formula; space group; theory; energy of formation [eV per atom]
GaAl2B3Sb6; P3m1; DFT-LDA; 0.29